Computed values

Formula	System	Functional	Remark	¹⁴N isotropic hyperfine coupling constant [MHz]	¹⁴N anisotropic hyperfine constant b (A∥ = a + 2b) [MHz]
wurtzite gallium mononitride	Zn substitutional on Ga complexed with a N vacancy, charge +1, spin 1/2, about Cs symmetry, nucleus: N with 4 Ga at 1.90 to 1.98 Å, 1.9 Å from the atom with the most spin, mean of 2 alike	r2SCAN on HSE06 geometries	this charge is never the stable one; in a test radical the isotropic part was over 25% off the all-electron value	6.96	1.84